compound & symmetry & method & result \\
\hline
Cs$_{3}$PtGe$_{4}$ & P4$_{2}$/mcm, #132 & r²SCAN+rVV10 & current spin polarization (I$_{maj}$ − I$_{min}$)/(I$_{maj}$ + I$_{min}$) 0.0 %; Fermi velocity (RMS average) 4.80 10⁵ m/s; lowest Drude plasma frequency in any crystal direction 0.43 eV; ρλ 48.7 10⁻¹⁶ Ω m²; ρλ figure of merit along the optimum axis 16.9 10⁻¹⁶ Ω m²; ρλ figure of merit along the least favorable axis 835.8 10⁻¹⁶ Ω m² \\
Lu$_{4}$Pt$_{3}$Si & Pmn2$_{1}$, #31 & DFT (r2SCAN) & current spin polarization (I$_{maj}$ − I$_{min}$)/(I$_{maj}$ + I$_{min}$) 0.0 %; lowest Drude plasma frequency in any crystal direction 1.08 eV; max. eigenvalue of the ω$_{p}$ tensor 2.00 eV; ρλ 44.6 10⁻¹⁶ Ω m²; ρλ figure of merit along the optimum axis 30.6 10⁻¹⁶ Ω m²; ρλ figure of merit along the least favorable axis 82.8 10⁻¹⁶ Ω m² \\
AgMo6Se8 & R-3 & r²SCAN+rVV10 & current spin polarization (I$_{maj}$ − I$_{min}$)/(I$_{maj}$ + I$_{min}$) 0.0 %; Fermi velocity (RMS average) 1.60 10⁵ m/s; lowest Drude plasma frequency in any crystal direction 1.47 eV; ρλ 39.2 10⁻¹⁶ Ω m²; ρλ figure of merit along the optimum axis 36.2 10⁻¹⁶ Ω m²; ρλ figure of merit along the least favorable axis 41.0 10⁻¹⁶ Ω m² \\
LaPdBi$_{2}$ & P4/nmm, #129 & r²SCAN+rVV10 & current spin polarization (I$_{maj}$ − I$_{min}$)/(I$_{maj}$ + I$_{min}$) 0.0 %; Fermi velocity (RMS average) 4.76 10⁵ m/s; lowest Drude plasma frequency in any crystal direction 2.44 eV; ρλ 18.4 10⁻¹⁶ Ω m²; ρλ figure of merit along the optimum axis 14.4 10⁻¹⁶ Ω m²; ρλ figure of merit along the least favorable axis 41.0 10⁻¹⁶ Ω m² \\
Y5GeSi2 & Cmcm & r²SCAN+rVV10 & current spin polarization (I$_{maj}$ − I$_{min}$)/(I$_{maj}$ + I$_{min}$) 0.0 %; Fermi velocity (RMS average) 2.29 10⁵ m/s; lowest Drude plasma frequency in any crystal direction 1.65 eV; ρλ 42.7 10⁻¹⁶ Ω m²; ρλ figure of merit along the optimum axis 34.8 10⁻¹⁶ Ω m²; ρλ figure of merit along the least favorable axis 48.7 10⁻¹⁶ Ω m² \\
CsCdIn$_{6}$ & R$\bar{3}$m, #166 & DFT (r2SCAN) & current spin polarization (I$_{maj}$ − I$_{min}$)/(I$_{maj}$ + I$_{min}$) 0.0 %; lowest Drude plasma frequency in any crystal direction 2.23 eV; max. eigenvalue of the ω$_{p}$ tensor 2.64 eV; ρλ 42.9 10⁻¹⁶ Ω m²; ρλ figure of merit along the optimum axis 34.4 10⁻¹⁶ Ω m²; ρλ figure of merit along the least favorable axis 48.9 10⁻¹⁶ Ω m² \\
BaSi$_{7}$ & C2/m, #12 & r²SCAN+rVV10 & current spin polarization (I$_{maj}$ − I$_{min}$)/(I$_{maj}$ + I$_{min}$) 0.0 %; Fermi velocity (RMS average) 6.16 10⁵ m/s; lowest Drude plasma frequency in any crystal direction 1.84 eV; ρλ 22.4 10⁻¹⁶ Ω m²; ρλ figure of merit along the optimum axis 12.8 10⁻¹⁶ Ω m²; ρλ figure of merit along the least favorable axis 70.7 10⁻¹⁶ Ω m² \\
Zr$_{2}$PCl$_{2}$ & R$\bar{3}$m, #166 & r²SCAN+rVV10 & current spin polarization (I$_{maj}$ − I$_{min}$)/(I$_{maj}$ + I$_{min}$) 0.0 %; Fermi velocity (RMS average) 7.54 10⁵ m/s; lowest Drude plasma frequency in any crystal direction 0.45 eV; ρλ 20.5 10⁻¹⁶ Ω m²; ρλ figure of merit along the optimum axis 13.7 10⁻¹⁶ Ω m²; max. eigenvalue of the ω$_{p}$ tensor 5.31 eV \\